reaction Ir(CH2CHCHCH2)(Cp)* → Ir(CH2CHCCH2)(Cp)* + H* on Ir(211) precovered with 1.6 (Cp) per nm², surface cell area 1.82 nm² by harmonic transition-state theory on r2SCAN+rVV10//rev-vdW-DF2 (remark: the same calculation in rev-vdW-DF2 missed its lab check on clean surfaces' barriers; may be too fast, as any rise to the separated fragments isn't counted) → log10(kf/s⁻¹) at 200 °C 3.9, log10(kf/s⁻¹) at 300 °C 5.5, log10(kf/s⁻¹) at 400 °C 6.6, base-10 logarithm of the reaction probability per incident gas molecule at 300 °C, if not blocked by the layer 0.0
Hf(NH)F4 + H → Hf(NH)F3 + HF reaction with all species adsorbed on Hf/N-terminated HfN(100) by harmonic transition-state theory on r2SCAN+rVV10//rev-vdW-DF2 (remark: the same calculation in rev-vdW-DF2 missed its lab check on barriers; freeing the products takes more than this barrier; only an estimate, as no saddle converged; a reactant or product has no intact minimum) → log10(kf/s⁻¹) at 200 °C, per site at unit coverages -24.0, log10(kf/s⁻¹) at 300 °C, per site at unit coverages -17.4, log10(kf/s⁻¹) at 400 °C, per site at unit coverages -12.9
surface reaction CH3CH(CH3)OH(ads) → CH3C(CH3)OH(ads) + H(ads) on Cp-covered Ru(0001) (1.9 Cp nm⁻²), surface cell area 1.59 nm² by harmonic transition-state theory on RPBE//rev-vdW-DF2 (remark: may be too fast, as any rise to the separated fragments isn't counted; the reactant is unbound in this method, so this means little) → log10(kf/s⁻¹) at 200 °C -0.2, log10(kf/s⁻¹) at 300 °C 2.0, log10(kf/s⁻¹) at 400 °C 3.6
reaction MoH2(EtCp)2* → MoH(EtCp)2* + H* on Mo(110) precovered with 9.1 NH per nm², surface cell area 1.75 nm² by harmonic transition-state theory on rev-vdW-DF2 (remark: this method missed its lab check on clean surfaces' barriers; the layer rearranges into a higher form than its reference, and a lower one may exist; an adsorbate's ring lies on the surface, and has nearly left its metal; the layer has a lower arrangement that the search missed; the barrier may be far too high, as the path may not begin at the reactant's lowest pose; may be too fast, as any rise to the separated fragments isn't counted) → log10(kf/s⁻¹) at 200 °C 9.6, log10(kf/s⁻¹) at 300 °C 10.2, log10(kf/s⁻¹) at 400 °C 10.7
reaction cyclo[C(CH2)CCHCHCH]* → cyclo[C(CH)CCHCHCH]* + H* on Si-terminated PtSi(011) (axes b < a < c) precovered with 15.8 Si per nm², surface cell area 1.58 nm² by harmonic transition-state theory on RPBE//rev-vdW-DF2 (remark: the surface itself rearranges; the layer rearranges into a higher form than its reference, and a lower one may exist; the search may have missed a lower arrangement of the layer) → log10(kf/s⁻¹) at 200 °C -2.4, log10(kf/s⁻¹) at 300 °C 0.3, log10(kf/s⁻¹) at 400 °C 2.2
reaction Ni(dmap)2* → Ni(CH3N(CH3)CH2C(CH3)O)(dmap)* + H* on Al/Ni-terminated NiAl(110) precovered with 21.9 Ni per nm², 1.64 nm² cell, dmap: 1-dimethylamino-2-propoxide by harmonic transition-state theory on optB88-vdW//rev-vdW-DF2 (remark: the same calculation in rev-vdW-DF2 missed its lab check on clean surfaces' barriers; may be too fast, as any rise to the separated fragments isn't counted) → log10(kf/s⁻¹) at 200 °C 5.2, log10(kf/s⁻¹) at 300 °C 6.7, log10(kf/s⁻¹) at 400 °C 7.7, log10 of the reaction probability per gas-surface collision at 300 °C 0.0
step Rh(1,5-COD)(Cp)* + O* ⟶ Rh(cyclo[CH2CH2CHCHCH2CHCHCH])(Cp)* + OH* on the (100) surface of Rh, cod: 1,5-cyclooctadiene by harmonic transition-state theory on RPBE//rev-vdW-DF2 (remark: a lower path, on which other bonds change too, may exist) → log10(kf/s⁻¹) at 200 °C, per site at unit coverages -5.0, log10(kf/s⁻¹) at 300 °C, per site at unit coverages -1.9, log10(kf/s⁻¹) at 400 °C, per site at unit coverages 0.3
the reaction Ni(CH2CHCH2)2* → Ni(CH2CHCH2)* + CH2CHCH2* on Si-terminated NiSi2(111) precovered with 2.6 N(CH3)2 per nm², 1.15 nm² cell by harmonic transition-state theory on optB88-vdW//rev-vdW-DF2 (remark: the same calculation in rev-vdW-DF2 missed its lab check on clean surfaces' barriers; may be too fast, as any rise to the separated fragments isn't counted) → log10(kf/s⁻¹) at 200 °C 9.6, log10(kf/s⁻¹) at 300 °C 10.3, log10(kf/s⁻¹) at 400 °C 10.7, base-10 logarithm of the reaction probability per incident gas molecule at 300 °C, if not blocked by the layer 0.0
surface reaction SiH3SiH2SiH2* → SiH3SiH2* + SiH2* on the Si termination of HfSi(210) indexed with b < c < a by harmonic transition-state theory on rev-vdW-DF2 (remark: this method missed its lab check on barriers; an adsorbate has partly split; the saddle has no imaginary mode on a rigid slab) → log10(kf/s⁻¹) at 200 °C 11.0, log10(kf/s⁻¹) at 300 °C 11.4, log10(kf/s⁻¹) at 400 °C 11.6, log₁₀(k_−1/s⁻¹), reverse step, per site with θ = 1 for each reacting adsorbate, T = 300 °C 8.8
the reaction SiHN(C(CH3)(NCH3))(CH3)* → SiN(C(CH3)(NCH3))(CH3)* + H* on Ni/Si-terminated NiSi(010) (axes b < a < c) by harmonic transition-state theory on optB88-vdW//rev-vdW-DF2 (remark: the same calculation in rev-vdW-DF2 missed its lab check on barriers) → log10(kf/s⁻¹) at 200 °C 7.4, log10(kf/s⁻¹) at 300 °C 8.5, log10(kf/s⁻¹) at 400 °C 9.3, log₁₀(k_−1/s⁻¹), reverse step, per site with θ = 1 for each reacting adsorbate, T = 300 °C 6.1
reaction MoH2(cyclo[CCHCHCHCH])(Cp)* → MoH2(Cp)* + cyclo[CCHCHCHCH]* on Mo/Si-terminated tetragonal MoSi2(110) by harmonic transition-state theory on r2SCAN+rVV10//rev-vdW-DF2 (remark: the same calculation in rev-vdW-DF2 missed its lab check on barriers; an adsorbate's ring lies on the surface, and has nearly left its metal) → log10(kf/s⁻¹) at 200 °C -4.6, log10(kf/s⁻¹) at 300 °C -1.4, log10(kf/s⁻¹) at 400 °C 0.8
elementary step CH3C(CH2)NC(CH2)NC(CH2)CH3* → CH3C(CH)NC(CH2)NC(CH2)CH3* + H* on the Al/Cu-terminated η2-CuAl(001) surface, with cell axes ordered b < c < a by harmonic transition-state theory on optB88-vdW//rev-vdW-DF2 (remark: the same calculation in rev-vdW-DF2 missed its lab check on barriers) → log10(kf/s⁻¹) at 200 °C 4.2, log10(kf/s⁻¹) at 300 °C 5.8, log10(kf/s⁻¹) at 400 °C 7.0, log₁₀(k_−1/s⁻¹), reverse step, per site with θ = 1 for each reacting adsorbate, T = 300 °C 4.6
reaction SiH3CH3* → SiH2CH3* + H* on Ru/Si-terminated CsCl-type RuSi(110) precovered with 7.2 Cl per nm², surface cell area 0.97 nm² by harmonic transition-state theory on optB88-vdW//rev-vdW-DF2 (remark: the same calculation in rev-vdW-DF2 missed its lab check on clean surfaces' barriers; the layer rearranges into a higher form than its reference, and a lower one may exist; the surface itself rearranges) → log10(kf/s⁻¹) at 200 °C 8.6, log10(kf/s⁻¹) at 300 °C 9.4, log10(kf/s⁻¹) at 400 °C 9.9
the reaction WCl6* + H* → WCl5* + HCl* on W(110) by harmonic transition-state theory on r2SCAN+rVV10//rev-vdW-DF2 (remark: the same calculation in rev-vdW-DF2 missed its lab check on barriers; only an estimate, as no saddle converged; further bonds break past the saddle) → log10(kf/s⁻¹) at 200 °C, per site at unit coverages 8.5, log10(kf/s⁻¹) at 300 °C, per site at unit coverages 9.2, log10(kf/s⁻¹) at 400 °C, per site at unit coverages 9.8, log₁₀(k_−1/s⁻¹), reverse step, per site with θ = 1 for each reacting adsorbate, T = 300 °C -4.4
reaction Ta(NH3)Cp(CO)4* → TaCp(CO)4* + NH3* on N-terminated ε-TaN(10-11) by harmonic transition-state theory on optB88-vdW//rev-vdW-DF2 (remark: the same calculation in rev-vdW-DF2 missed its lab check on barriers) → log10(kf/s⁻¹) at 200 °C 6.0, log10(kf/s⁻¹) at 300 °C 7.4, log10(kf/s⁻¹) at 400 °C 8.3, log₁₀(k_−1/s⁻¹), reverse step, per site with θ = 1 for each reacting adsorbate, T = 300 °C -3.5
CH4* → CH3* + H* step on a θ-CuAl2(101) slab with mixed Al/Cu termination by harmonic transition-state theory on optB88-vdW//rev-vdW-DF2 (remark: the same calculation in rev-vdW-DF2 missed its lab check on barriers) → log10(kf/s⁻¹) at 200 °C -5.9, log10(kf/s⁻¹) at 300 °C -3.1, log10(kf/s⁻¹) at 400 °C -1.1, log₁₀(k_−1/s⁻¹), reverse step, per site with θ = 1 for each reacting adsorbate, T = 300 °C -0.2, log10 of the reaction probability per gas-surface collision at 300 °C -14.0